Relaxed structures from a DFT study of cyclo[CH2CH2CH2CH2CH2CH2] adsorbed on Si/Ti-terminated C54-TiSi2(131) (axes a < b < c)

They can include metastable forms and reference structures, such as a clean host or a free molecule. Learned potentials proposed many of the starting structures, and made any amorphous part.

A slab (C6H12Si48Ti24), relaxed in rev-vdW-DF2 with the first 36 atoms held:
90
Lattice="11.2998 0 0 -0.3276 9.7828 0 0 0 27.5" pbc="T T F"
Ti 2.534 0.134 6.02
Si -0.004 1.211 6
Si 8.731 2.317 6.04
Ti 6.192 3.394 6.02
Si 3.653 4.472 6
Si 1.088 5.578 6.04
Ti 9.849 6.655 6.02
Si 7.311 7.733 6
Si 4.746 8.839 6.04
Si 6.667 0.95 6.575
Si 4.103 2.057 6.615
Ti 1.564 3.134 6.595
Si 10.325 4.211 6.575
Si 7.76 5.317 6.615
Ti 5.221 6.395 6.595
Si 2.682 7.472 6.575
Si 0.117 8.578 6.615
Ti 8.879 9.656 6.595
Si 4.083 0.167 8.302
Si 1.518 1.274 8.342
Ti 10.279 2.351 8.322
Si 7.74 3.428 8.302
Si 5.175 4.535 8.342
Ti 2.636 5.612 8.322
Si 0.098 6.689 8.302
Si 8.832 7.796 8.342
Ti 6.294 8.873 8.322
Si 8.189 1.013 8.918
Ti 5.651 2.09 8.898
Si 3.112 3.168 8.878
Si 0.547 4.274 8.918
Ti 9.308 5.351 8.898
Si 6.769 6.428 8.878
Si 4.204 7.535 8.918
Ti 1.666 8.612 8.898
Si 10.427 9.69 8.878
Si 0.515 2.39 10.622
Si 4.173 5.651 10.626
Si 7.83 8.913 10.626
Si 5.604 0.26 10.682
Ti 3.045 1.329 10.684
Si 9.259 3.523 10.683
Ti 6.702 4.592 10.686
Si 1.618 6.779 10.68
Ti 10.363 7.852 10.674
Ti 9.731 1.047 11.208
Si 7.231 2.149 11.182
Ti 2.092 4.298 11.198
Si 10.885 5.411 11.194
Ti 5.745 7.563 11.202
Si 3.245 8.668 11.179
Si 0.949 0.001 11.282
Si 4.609 3.261 11.281
Si 8.274 6.522 11.291
Ti 7.131 0.287 12.895
Si 4.681 1.284 12.91
Ti 10.792 3.534 12.889
Si 8.342 4.549 12.914
Ti 3.147 6.803 12.889
Si 0.702 7.798 12.89
Si 9.282 8.992 12.948
Si 1.968 2.469 12.966
Si 5.628 5.731 12.971
Ti 6.212 3.265 13.445
Ti 2.226 9.78 13.443
Si -0.033 1.04 13.499
Si 8.747 2.11 13.529
Si 3.616 4.31 13.49
Si 1.118 5.347 13.498
Ti 9.868 6.535 13.507
Si 7.257 7.576 13.469
Si 4.761 8.629 13.521
H 10.271 7.654 15.188
H 9.651 5.978 15.723
C 10.036 6.972 16.061
H 0.793 6.272 16.223
H 8.045 7.816 16.31
H 0.823 8.759 16.32
H 9.645 9.707 16.404
C 0.049 6.811 16.831
C 8.979 7.71 16.886
C 0.579 8.189 17.24
C 9.509 9.084 17.309
H -0.14 6.198 17.731
H 8.743 7.102 17.779
H 1.519 8.082 17.803
H 8.761 9.6 17.932
C 10.843 8.972 18.054
H 0.256 0.194 18.293
H 10.681 8.457 19.019

A slab (C6H12Si48Ti24), relaxed in rev-vdW-DF2 with the first 36 atoms held:
90
Lattice="11.2998 0 0 -0.3276 9.7828 0 0 0 27.5" pbc="T T F"
Ti 2.534 0.134 6.02
Si -0.004 1.211 6
Si 8.731 2.317 6.04
Ti 6.192 3.394 6.02
Si 3.653 4.472 6
Si 1.088 5.578 6.04
Ti 9.849 6.655 6.02
Si 7.311 7.733 6
Si 4.746 8.839 6.04
Si 6.667 0.95 6.575
Si 4.103 2.057 6.615
Ti 1.564 3.134 6.595
Si 10.325 4.211 6.575
Si 7.76 5.317 6.615
Ti 5.221 6.395 6.595
Si 2.682 7.472 6.575
Si 0.117 8.578 6.615
Ti 8.879 9.656 6.595
Si 4.083 0.167 8.302
Si 1.518 1.274 8.342
Ti 10.279 2.351 8.322
Si 7.74 3.428 8.302
Si 5.175 4.535 8.342
Ti 2.636 5.612 8.322
Si 0.098 6.689 8.302
Si 8.832 7.796 8.342
Ti 6.294 8.873 8.322
Si 8.189 1.013 8.918
Ti 5.651 2.09 8.898
Si 3.112 3.168 8.878
Si 0.547 4.274 8.918
Ti 9.308 5.351 8.898
Si 6.769 6.428 8.878
Si 4.204 7.535 8.918
Ti 1.666 8.612 8.898
Si 10.427 9.69 8.878
Si 0.515 2.391 10.627
Si 4.173 5.653 10.628
Si 7.829 8.912 10.623
Si 5.602 0.262 10.684
Ti 3.044 1.332 10.687
Si 9.26 3.518 10.68
Ti 6.704 4.592 10.678
Si 1.619 6.783 10.681
Ti 10.358 7.851 10.685
Ti 9.735 1.037 11.197
Si 7.227 2.15 11.193
Ti 2.086 4.303 11.198
Si 10.888 5.407 11.177
Ti 5.746 7.568 11.211
Si 3.246 8.672 11.181
Si 0.952 0.001 11.28
Si 4.615 3.263 11.291
Si 8.262 6.524 11.281
Ti 7.134 0.276 12.89
Si 4.686 1.287 12.914
Ti 10.788 3.545 12.889
Si 8.344 4.538 12.887
Ti 3.147 6.812 12.893
Si 0.697 7.807 12.909
Si 1.976 2.474 12.976
Si 5.628 5.729 12.96
Si 9.284 8.995 12.968
Ti 2.555 0.006 13.443
Ti 9.87 6.522 13.438
Si 11.259 1.052 13.488
Si 8.766 2.084 13.499
Ti 6.214 3.272 13.505
Si 3.591 4.325 13.469
Si 1.106 5.37 13.519
Si 7.283 7.565 13.499
Si 4.763 8.633 13.53
H 6.969 4.08 15.259
H 5.523 2.943 15.59
C 6.301 3.61 16.044
H 4.983 5.343 16.082
H 7.69 1.978 16.419
H 7.267 6.164 16.574
H 8.935 4.098 16.771
C 5.628 4.777 16.773
C 7.218 2.806 16.97
C 6.69 5.691 17.392
C 8.279 3.727 17.581
H 4.973 4.367 17.563
H 6.601 2.358 17.771
H 6.204 6.513 17.941
H 8.925 3.154 18.265
C 7.64 4.914 18.309
H 8.421 5.584 18.703
H 7.075 4.54 19.183

A slab (C6H12Si48Ti24), relaxed in rev-vdW-DF2 with the first 36 atoms held:
90
Lattice="11.2998 0 0 -0.3276 9.7828 0 0 0 27.5" pbc="T T F"
Ti 2.534 0.134 6.02
Si -0.004 1.211 6
Si 8.731 2.317 6.04
Ti 6.192 3.394 6.02
Si 3.653 4.472 6
Si 1.088 5.578 6.04
Ti 9.849 6.655 6.02
Si 7.311 7.733 6
Si 4.746 8.839 6.04
Si 6.667 0.95 6.575
Si 4.103 2.057 6.615
Ti 1.564 3.134 6.595
Si 10.325 4.211 6.575
Si 7.76 5.317 6.615
Ti 5.221 6.395 6.595
Si 2.682 7.472 6.575
Si 0.117 8.578 6.615
Ti 8.879 9.656 6.595
Si 4.083 0.167 8.302
Si 1.518 1.274 8.342
Ti 10.279 2.351 8.322
Si 7.74 3.428 8.302
Si 5.175 4.535 8.342
Ti 2.636 5.612 8.322
Si 0.098 6.689 8.302
Si 8.832 7.796 8.342
Ti 6.294 8.873 8.322
Si 8.189 1.013 8.918
Ti 5.651 2.09 8.898
Si 3.112 3.168 8.878
Si 0.547 4.274 8.918
Ti 9.308 5.351 8.898
Si 6.769 6.428 8.878
Si 4.204 7.535 8.918
Ti 1.666 8.612 8.898
Si 10.427 9.69 8.878
Si 0.514 2.391 10.628
Si 4.172 5.654 10.63
Si 7.829 8.91 10.623
Si 5.603 0.26 10.681
Ti 3.044 1.332 10.684
Si 9.26 3.519 10.681
Ti 6.703 4.593 10.682
Si 1.62 6.783 10.681
Ti 10.359 7.851 10.685
Ti 9.735 1.037 11.195
Si 7.229 2.15 11.19
Ti 2.084 4.303 11.192
Si 10.888 5.407 11.178
Ti 5.746 7.565 11.22
Si 3.246 8.672 11.181
Si 0.952 0.001 11.28
Si 4.615 3.261 11.286
Si 8.264 6.524 11.287
Ti 7.136 0.277 12.887
Si 4.684 1.287 12.901
Ti 10.79 3.546 12.89
Si 8.344 4.538 12.899
Ti 3.148 6.816 12.895
Si 0.698 7.807 12.908
Si 1.984 2.48 12.983
Si 5.637 5.726 12.979
Si 9.288 8.996 12.969
Ti 2.556 0.007 13.44
Ti 9.872 6.522 13.442
Si -0.036 1.053 13.485
Si 8.771 2.082 13.498
Ti 6.218 3.265 13.5
Si 3.585 4.333 13.454
Si 1.112 5.368 13.52
Si 7.288 7.572 13.503
Si 4.76 8.642 13.533
H 5.282 2.795 15.285
H 6.887 3.72 15.541
C 6.016 3.212 16.037
H 7.054 1.312 16.238
H 4.895 5.066 16.242
H 4.659 0.901 16.737
H 3.333 3.208 16.743
C 6.496 2.022 16.87
C 5.231 4.226 16.871
C 5.296 1.337 17.53
C 4.034 3.535 17.534
H 7.197 2.388 17.642
H 5.903 4.644 17.642
H 5.638 0.494 18.151
H 3.483 4.255 18.16
C 4.472 2.323 18.363
H 3.591 1.817 18.79
H 5.082 2.67 19.218

A slab (C6H12Si48Ti24), relaxed in rev-vdW-DF2 with the first 36 atoms held:
90
Lattice="11.2998 0 0 -0.3276 9.7828 0 0 0 27.5" pbc="T T F"
Ti 2.534 0.134 6.02
Si -0.004 1.211 6
Si 8.731 2.317 6.04
Ti 6.192 3.394 6.02
Si 3.653 4.472 6
Si 1.088 5.578 6.04
Ti 9.849 6.655 6.02
Si 7.311 7.733 6
Si 4.746 8.839 6.04
Si 6.667 0.95 6.575
Si 4.103 2.057 6.615
Ti 1.564 3.134 6.595
Si 10.325 4.211 6.575
Si 7.76 5.317 6.615
Ti 5.221 6.395 6.595
Si 2.682 7.472 6.575
Si 0.117 8.578 6.615
Ti 8.879 9.656 6.595
Si 4.083 0.167 8.302
Si 1.518 1.274 8.342
Ti 10.279 2.351 8.322
Si 7.74 3.428 8.302
Si 5.175 4.535 8.342
Ti 2.636 5.612 8.322
Si 0.098 6.689 8.302
Si 8.832 7.796 8.342
Ti 6.294 8.873 8.322
Si 8.189 1.013 8.918
Ti 5.651 2.09 8.898
Si 3.112 3.168 8.878
Si 0.547 4.274 8.918
Ti 9.308 5.351 8.898
Si 6.769 6.428 8.878
Si 4.204 7.535 8.918
Ti 1.666 8.612 8.898
Si 10.427 9.69 8.878
Si 0.515 2.39 10.622
Si 4.173 5.651 10.626
Si 7.83 8.913 10.626
Si 5.604 0.261 10.682
Ti 3.045 1.329 10.684
Si 9.259 3.523 10.684
Ti 6.702 4.592 10.686
Si 1.617 6.779 10.68
Ti 10.363 7.852 10.675
Ti 9.731 1.047 11.207
Si 7.231 2.149 11.182
Ti 2.092 4.298 11.198
Si 10.885 5.412 11.195
Ti 5.745 7.563 11.202
Si 3.245 8.668 11.18
Si 0.949 0.001 11.282
Si 4.609 3.261 11.281
Si 8.274 6.523 11.291
Ti 7.131 0.287 12.895
Si 4.682 1.283 12.91
Ti 10.792 3.535 12.889
Si 8.343 4.549 12.914
Ti 3.147 6.803 12.889
Si 0.701 7.798 12.891
Si 9.283 8.992 12.947
Si 1.969 2.469 12.967
Si 5.628 5.731 12.972
Ti 6.213 3.265 13.445
Ti 2.226 9.781 13.444
Si -0.034 1.041 13.499
Si 8.748 2.11 13.529
Si 3.616 4.31 13.49
Si 1.118 5.348 13.499
Ti 9.868 6.535 13.509
Si 7.256 7.576 13.469
Si 4.761 8.629 13.522
H 10.239 7.668 15.19
H 9.679 5.974 15.734
C 10.033 6.981 16.066
H 0.814 6.352 16.215
H 8.017 7.76 16.328
H 0.76 8.839 16.304
H 9.554 9.703 16.404
C 0.057 6.868 16.827
C 8.958 7.687 16.897
C 0.543 8.264 17.228
C 9.445 9.08 17.311
H -0.104 6.251 17.73
H 8.75 7.076 17.794
H 1.491 8.19 17.785
H 8.685 9.572 17.938
C 10.788 9.015 18.047
H 0.169 0.249 18.28
H 10.65 8.498 19.014

A slab (C6H12Si48Ti24), relaxed in rev-vdW-DF2 with the first 36 atoms held:
90
Lattice="11.2998 0 0 -0.3276 9.7828 0 0 0 27.5" pbc="T T F"
Ti 2.534 0.134 6.02
Si -0.004 1.211 6
Si 8.731 2.317 6.04
Ti 6.192 3.394 6.02
Si 3.653 4.472 6
Si 1.088 5.578 6.04
Ti 9.849 6.655 6.02
Si 7.311 7.733 6
Si 4.746 8.839 6.04
Si 6.667 0.95 6.575
Si 4.103 2.057 6.615
Ti 1.564 3.134 6.595
Si 10.325 4.211 6.575
Si 7.76 5.317 6.615
Ti 5.221 6.395 6.595
Si 2.682 7.472 6.575
Si 0.117 8.578 6.615
Ti 8.879 9.656 6.595
Si 4.083 0.167 8.302
Si 1.518 1.274 8.342
Ti 10.279 2.351 8.322
Si 7.74 3.428 8.302
Si 5.175 4.535 8.342
Ti 2.636 5.612 8.322
Si 0.098 6.689 8.302
Si 8.832 7.796 8.342
Ti 6.294 8.873 8.322
Si 8.189 1.013 8.918
Ti 5.651 2.09 8.898
Si 3.112 3.168 8.878
Si 0.547 4.274 8.918
Ti 9.308 5.351 8.898
Si 6.769 6.428 8.878
Si 4.204 7.535 8.918
Ti 1.666 8.612 8.898
Si 10.427 9.69 8.878
Si 0.514 2.389 10.623
Si 4.172 5.652 10.627
Si 7.83 8.915 10.63
Si 5.605 0.261 10.681
Ti 3.044 1.329 10.685
Si 9.26 3.521 10.682
Ti 6.701 4.593 10.685
Si 1.618 6.78 10.681
Ti 10.361 7.854 10.683
Ti 9.73 1.044 11.219
Si 7.231 2.151 11.18
Ti 2.093 4.298 11.195
Si 10.888 5.41 11.19
Ti 5.741 7.564 11.191
Si 3.246 8.669 11.178
Si 0.949 0.002 11.287
Si 4.609 3.262 11.279
Si 8.272 6.522 11.286
Ti 7.134 0.295 12.895
Si 4.683 1.286 12.908
Ti 10.793 3.539 12.888
Si 8.342 4.549 12.905
Ti 3.148 6.807 12.89
Si 0.702 7.799 12.898
Si 1.972 2.475 12.969
Si 5.642 5.742 12.983
Si 9.296 8.987 12.978
Ti 2.558 0.001 13.442
Ti 6.213 3.269 13.441
Si -0.027 1.051 13.503
Si 8.745 2.121 13.532
Si 3.622 4.314 13.485
Si 1.131 5.341 13.499
Ti 9.877 6.527 13.498
Si 7.239 7.597 13.452
Si 4.769 8.629 13.52
H 8.901 6.173 15.289
H 10.603 6.912 15.53
C 9.683 6.509 16.033
H 10.497 4.503 16.238
H 8.777 8.476 16.227
H 8.072 4.38 16.76
H 7.02 6.815 16.767
C 10.031 5.276 16.87
C 9.022 7.611 16.863
C 8.765 4.739 17.545
C 7.764 7.066 17.547
H 10.776 5.562 17.634
H 9.745 7.962 17.622
H 9.011 3.863 18.166
H 7.308 7.849 18.172
C 8.072 5.819 18.381
H 7.145 5.421 18.824
H 8.73 6.099 19.225
